Calculated properties

| Compound | Symmetry | Method | Remark | Result |
|---|---|---|---|---|
| tetragonal Ba2CaSiO5 | P-42m | r²SCAN | - | ρ_calc 4.666 g/cm3; mean nearest-neighbour distance 2.065 Å; lattice parameter a 5.431 Å; length of lattice vector c 5.101 Å; Ba–neighbour distance averaged over the 6 closest atoms 2.660 Å; Ca–neighbour distance averaged over the 6 closest atoms 2.550 Å |
| tetragonal MgZnSi2Sb4 | I-4 | HSE | - | ρ_calc 4.553 g/cm3; mean nearest-neighbour distance 2.621 Å; lattice parameter a 6.214 Å; length of lattice vector c 11.95 Å; Sb–neighbour distance averaged over the 4 closest atoms 2.659 Å |
| trigonal BaIrSnO6 | P312 | r²SCAN | not the ground state | ρ_calc 6.354 g/cm3; mean nearest-neighbour distance 2.035 Å; lattice parameter a 5.351 Å; length of lattice vector c 5.736 Å; average distance from the Sn site to its 6 nearest neighbors 2.072 Å |
| triclinic SrB2ZrS3O3 | P1 | r²SCAN | - | ρ_calc 3.433 g/cm3; mean nearest-neighbour distance 1.706 Å; lattice parameter a 5.517 Å; b lattice parameter 5.565 Å; length of lattice vector c 6.986 Å; average distance from the Sr site to its 6 nearest neighbors 2.857 Å |
| Si3SnO6 | R-3m | GGA-PBEsol | - | ρ_calc 4.325 g/cm3; mean nearest-neighbour distance 1.864 Å; lattice parameter a 5.214 Å; length of lattice vector c 14.63 Å; average distance from the Si site to its 6 nearest neighbors 2.137 Å |
| Cu3C | R-3c | r²SCAN | - | ρ_calc 7.552 g/cm3; mean nearest-neighbour distance 1.943 Å; lattice parameter a 4.603 Å; length of lattice vector c 14.57 Å; average distance from the Cu site to its 2 nearest neighbors 1.943 Å |
| monoclinic BaCa3MgTe5 | Cm | GGA-PBEsol | - | ρ_calc 4.759 g/cm3; mean nearest-neighbour distance 3.091 Å; lattice parameter a 14.88 Å; b lattice parameter 4.470 Å; length of lattice vector c 11.05 Å; β (conventional cell) 119.2 deg |
| monoclinic CdAlSiN3 | P21 | HSE | - | ρ_calc 5.136 g/cm3; mean nearest-neighbour distance 1.845 Å; lattice parameter a 5.557 Å; b lattice parameter 5.050 Å; length of lattice vector c 5.566 Å; β (conventional cell) 119.9 deg |